First-principles data

1. hydroxylated tetragonal SrTiO3(001), SrO-ended, with 3.3 OH that bridge two Sr and 3.3 lattice OH per nm², etch step HF(g) → F (on 2 Sr) + H (on 1 OH) (HF splitting its H-F bond, starting over Sr and O), surface unit cell of 1.21 nm²: ωB97M-V//r²SCAN+rVV10 (remark: not checked against measurements; the surface is metastable, as it has a lower form) reaction energy (from the separated reactants to the product) -1.36 eV, energy of the same dissociation (from the separated reactants to its lowest product found, which may be bonded otherwise than in the equation) -1.84 eV
2. reaction EtCpH* → (EtCp)* + H* on Si-terminated IrSi(011) (axes b < a < c), EtCpH: 1-ethylcyclopentadiene: RPBE//rev-vdW-DF2 (remark: not checked against measurements) reaction energy (each species adsorbed separately) 0.21 eV